At the PET-MAD-S 1.6 (machine-learned potential) level, rhombohedral Zr7C3N4 in R-3m (ε_[11-20] = -1%, uniaxial) shows an E_strain of 1.464 meV/atom and a σ_uniaxial (tensile > 0) of -3.610 GPa.
At the HISS level, hexagonal ScTe in P63/mmc ((10-10) biaxial strain, ε = +1.5%) shows an E_strain of 4.080 meV/atom and an average in-plane stress (σxx + σyy)/2 (tensile > 0) of 1.720 GPa.
At the MACE-MPA-0 (machine-learned potential) level, cubic FeZn6 in Fm-3m ((111) biaxial strain, ε = +3%) shows an E_strain of 13.57 meV/atom and an average in-plane stress (σxx + σyy)/2 (tensile > 0) of 4.479 GPa.
At the DFT-r2SCAN level, monoclinic In2Ga3P4As in Cm (ε_[100] = -2%, uniaxial) shows an E_strain of 3.937 meV/atom and a σ_uniaxial (tensile > 0) of -2.707 GPa.
According to rVV10, triclinic C3H6N8 in P-1 ((001) biaxial strain, ε = +1%) has an E_strain of 0.251 meV/atom and an average in-plane stress (σxx + σyy)/2 (tensile > 0) of 0.447 GPa.
According to MACE-MPA-0 (machine-learned potential), tetragonal Pt2Cu3Al5 in P4/mmm (ε_[110] = +2.4%, uniaxial) has an E_strain of 2.509 meV/atom and a σ_uniaxial (tensile > 0) of 2.377 GPa.
At the Stillinger-Weber (force field) level, orthorhombic Hg4ZnSe4Te in Imm2 ((001) biaxial strain, ε = +2%) shows an E_strain of 4.172 meV/atom and an average in-plane stress (σxx + σyy)/2 (tensile > 0) of 1.184 GPa.
According to Stillinger-Weber (force field), rhombohedral Zn4Hg3Se3Te4 in R3m ((0001) biaxial strain, ε = +2%) has an E_strain of 5.316 meV/atom and an average in-plane stress (σxx + σyy)/2 (tensile > 0) of 1.524 GPa.
According to MACE-MPA-0 (machine-learned potential), trigonal La2Au6Al in P-3m1 (ε_[0001] = -1.6%, uniaxial) has an E_strain of 0.837 meV/atom and a σ_uniaxial (tensile > 0) of -0.774 GPa.
According to vdW-DF-C09, rhombohedral PbBi2S4 in R-3m ((0001) biaxial strain, ε = -1%) has an E_strain of 1.466 meV/atom and an average in-plane stress (σxx + σyy)/2 (tensile > 0) of -0.944 GPa.
According to MEAM (force field), hexagonal CoAl3 in P63/mmc (ε_[0001] = +2.25%, uniaxial) has an E_strain of 3.891 meV/atom and a σ_uniaxial (tensile > 0) of 3.757 GPa.
At the SevenNet-0 (machine-learned potential) level, orthorhombic Ti5VAg8 in Cmmm ((001) biaxial strain, ε = -1.2%) (remark: not the ground state) shows an E_strain of 2.362 meV/atom and an average in-plane stress (σxx + σyy)/2 (tensile > 0) of -1.874 GPa.
At the PET-MAD-S 1.6 (machine-learned potential) level, tetragonal IrGa4Al in I4/mcm ((001) biaxial strain, ε = -1.2%) shows an E_strain of 3.034 meV/atom and an average in-plane stress (σxx + σyy)/2 (tensile > 0) of -2.501 GPa.
According to PET-OMat-S (machine-learned potential), orthorhombic SnCd3SeTe3 in Amm2 (under +1.5% shear between [100] and [010]) has an E_strain of 0.247 meV/atom and a σ_shear of 0.150 GPa.
At the MACE-MPA-0 (machine-learned potential) level, trigonal Ba3SSe2 in P-3m1 (+2% (11-20) biaxial strain, out-of-plane dimension fixed) shows an E_strain of 8.623 meV/atom and an average in-plane stress (σxx + σyy)/2 (tensile > 0) of 1.823 GPa.
At the MACE-MPA-0 (machine-learned potential) level, B20 MnSi in P213 (+1% uniaxial strain along [001]) shows an E_strain of 1.097 meV/atom and a σ_uniaxial (tensile > 0) of 2.963 GPa.
At the PET-OMat-S (machine-learned potential) level, tetragonal Sc5Ag4Al in P4/mmm ((100) biaxial strain, ε = +0.75%) shows an E_strain of 0.386 meV/atom and an average in-plane stress (σxx + σyy)/2 (tensile > 0) of 0.415 GPa.
At the MACE-MPA-0 (machine-learned potential) level, Pt2Ag5Au5 in Pmmm (+1% uniaxial strain along [010]) shows an E_strain of 0.321 meV/atom and a σ_uniaxial (tensile > 0) of 0.595 GPa.
At the CHGNet 0.3.0 (machine-learned potential) level, orthorhombic NiVO4 in Imma (+2.4% (001) biaxial strain, out-of-plane dimension fixed) shows an E_strain of 8.474 meV/atom and an average in-plane stress (σxx + σyy)/2 (tensile > 0) of 5.535 GPa.
According to DFT-PBEsol, Sb2Te3 in R-3c (+2% uniaxial strain along [1-100], other dimensions held) has an E_strain of 1.276 meV/atom and a σ_uniaxial (tensile > 0) of 0.640 GPa.
According to MACE-MPA-0 (machine-learned potential), rhombohedral Ta7Pt6 in R-3m (ε_[11-20] = -1%, uniaxial) has an E_strain of 1.477 meV/atom and a σ_uniaxial (tensile > 0) of -2.887 GPa.
At the DFT-PBEsol level, Bi2TeO6 in Cmce (+2% uniaxial strain along [010]) shows an E_strain of 1.574 meV/atom and a σ_uniaxial (tensile > 0) of 2.189 GPa.
At the SevenNet-l3i5 (machine-learned potential) level, CaLaPd2As2 in P-3m1 (-2.25% biaxial strain in the (0001) plane, other dimensions held) shows an E_strain of 16.89 meV/atom and an average in-plane stress (σxx + σyy)/2 (tensile > 0) of -5.725 GPa.
At the PET-MAD-S 1.6 (machine-learned potential) level, SiO2 in Cc (+1.5% shear strain between [010] and [001]) shows an E_strain of 0.337 meV/atom and a σ_shear of 0.442 GPa.